Simulation summary

chalcopyrite CuInSe2, +1.6% equibiaxial strain in (110) by DFT-r2SCAN -> out-of-plane strain ε_⊥ for the (110) orientation -1.321 %
tetragonal AgGaTe2 in I-42d, No. 122, -1.5% equibiaxial strain in (110) by DFT-HSE06 -> out-of-plane strain ε_⊥ for the (110) orientation 1.285 %